Ta3NbW2Ag2 (space group Pmm2) (at 3 GPa) was studied in PBEsol+DMFT, where its largest lasting moment of a d shell in the paramagnet equals 0.109 μB, its largest instantaneous moment of a d shell equals 1.750 μB and its mass enhancement of the quasiparticles equals 1.025.
Within PBEsol+DMFT, monoclinic VHfSe₃Te (space group Pm) is found to have a largest lasting moment of a d shell in the paramagnet of 1.347 μB, a largest instantaneous moment of a d shell of 2.155 μB and a mass enhancement of the quasiparticles of 2.319.
tetragonal Hf₃Fe₂Ni intermetallic (space group P4/mmm) was studied in PBEsol+DMFT, where its largest lasting moment of a d shell in the paramagnet equals 0.279 μB, its largest instantaneous moment of a d shell equals 1.680 μB and its mass enhancement of the quasiparticles equals 1.301.
tetragonal Fe₃Pd₅ intermetallic (space group P4/mmm) was studied in PBEsol+DMFT, where its largest lasting moment of a d shell in the paramagnet equals 2.833 μB and its largest instantaneous moment of a d shell equals 2.976 μB.
Within PBEsol+DMFT, orthorhombic Mn₃Bi intermetallic (space group Cmcm) is found to have a largest lasting moment of a d shell in the paramagnet of 3.758 μB and a largest instantaneous moment of a d shell of 3.849 μB.
TiPtSe2Te2 (space group P3m1) was studied in PBEsol+DMFT, where its largest lasting moment of a d shell in the paramagnet equals 0.131 μB, its largest instantaneous moment of a d shell equals 1.505 μB and its mass enhancement of the quasiparticles equals 1.144.
Within PBEsol+DMFT, rhombohedral WRu₄NiAl₂ intermetallic (space group R-3m) (biaxially strained by +1.2% in the (10-10) plane) is found to have a largest lasting moment of a d shell in the paramagnet of 0.243 μB, a largest instantaneous moment of a d shell of 1.473 μB and a mass enhancement of the quasiparticles of 1.363.
cubic CrPt₇ intermetallic (space group Fm-3m) was studied in PBEsol+DMFT, where its largest lasting moment of a d shell in the paramagnet equals 4.043 μB and its largest instantaneous moment of a d shell equals 4.176 μB.
Within PBEsol+DMFT, orthorhombic K₂CuC₂O₆ (space group Fdd2) (external pressure of 6 GPa) is found to have a largest lasting moment of a d shell in the paramagnet of 0.823 μB and a largest instantaneous moment of a d shell of 0.922 μB.
triclinic C₁₄H₂₂CuN₄ (space group P-1) (external pressure of 1 GPa) was studied in PBEsol+DMFT, where its largest lasting moment of a d shell in the paramagnet equals 0.561 μB and its largest instantaneous moment of a d shell equals 0.789 μB.
orthorhombic strontium manganese nitride SrMn₂N₃ (space group Cmcm) (biaxially strained by -1.5% in the (010) plane) was studied in PBEsol+DMFT, where its largest lasting moment of a d shell in the paramagnet equals 0.595 μB, its largest instantaneous moment of a d shell equals 1.988 μB and its mass enhancement of the quasiparticles equals 1.686.
cubic LiNbFeSn intermetallic (space group F-43m) was studied in PBEsol+DMFT, where its largest lasting moment of a d shell in the paramagnet equals 0.008 μB and its largest instantaneous moment of a d shell equals 1.741 μB.
monoclinic Fe₂Pd₅ intermetallic (space group C2/c) was studied in PBEsol+DMFT, where its largest lasting moment of a d shell in the paramagnet equals 2.935 μB and its largest instantaneous moment of a d shell equals 3.051 μB.
cubic TaRu₂In intermetallic (space group Fm-3m) (+6.75% shear, axes [110] and [001]) was studied in PBEsol+DMFT, where its largest lasting moment of a d shell in the paramagnet equals 0.045 μB, its largest instantaneous moment of a d shell equals 1.459 μB and its mass enhancement of the quasiparticles equals 1.139.
Within PBEsol+DMFT, tetragonal Al₄Ni₃Ag intermetallic (space group P-4m2) is found to have a largest lasting moment of a d shell in the paramagnet of 0.069 μB, a largest instantaneous moment of a d shell of 0.962 μB and a mass enhancement of the quasiparticles of 1.197.
D03 Fe₃Ge was studied in PBEsol+DMFT, where its largest lasting moment of a d shell in the paramagnet equals 2.350 μB and its largest instantaneous moment of a d shell equals 2.607 μB.
VIr (space group Pm-3m) was studied in PBEsol+DMFT, where its largest lasting moment of a d shell in the paramagnet equals 0.895 μB, its largest instantaneous moment of a d shell equals 2.032 μB and its mass enhancement of the quasiparticles equals 1.558.
Within PBEsol+DMFT, trigonal V₃Si₅C₈ (space group P3m1) is found to have a largest lasting moment of a d shell in the paramagnet of 0.346 μB, a largest instantaneous moment of a d shell of 1.715 μB and a mass enhancement of the quasiparticles of 1.241.
hexagonal RhCo₇ intermetallic (space group P-6m2) was studied in PBEsol+DMFT, where its largest lasting moment of a d shell in the paramagnet equals 0.833 μB, its largest instantaneous moment of a d shell equals 1.641 μB and its mass enhancement of the quasiparticles equals 2.135.
Within PBEsol+DMFT, trigonal Ti₂VS₄Te₂ (space group P3m1) (same cell size and shape as W₂VS₄Te₂) is found to have a largest lasting moment of a d shell in the paramagnet of 0.850 μB, a largest instantaneous moment of a d shell of 2.066 μB and a mass enhancement of the quasiparticles of 1.614.
cubic NbC (+3.38% shear, axes [110] and [001]) was studied in PBEsol+DMFT, where its largest lasting moment of a d shell in the paramagnet equals 0.035 μB, its largest instantaneous moment of a d shell equals 1.654 μB and its mass enhancement of the quasiparticles equals 1.057.
Within PBEsol+DMFT, tetragonal Ru₂CoPt₄Ti intermetallic (space group P4/mmm) (remark: not the ground state) is found to have a largest lasting moment of a d shell in the paramagnet of 1.364 μB, a largest instantaneous moment of a d shell of 1.835 μB and a mass enhancement of the quasiparticles of 2.045.
orthorhombic Rb₂CuBrCl₂I (space group Amm2) was studied in PBEsol+DMFT (remark: not the ground state), where its largest lasting moment of a d shell in the paramagnet equals 0.061 μB, its largest instantaneous moment of a d shell equals 0.348 μB and its mass enhancement of the quasiparticles equals 1.018.
Within PBEsol+DMFT, cubic CoO (space group Fm-3m) (+1.6% biaxial strain parallel to (110), zero out-of-plane strain) (remark: not the ground state) is found to have a largest lasting moment of a d shell in the paramagnet of 2.867 μB and a largest instantaneous moment of a d shell of 2.889 μB.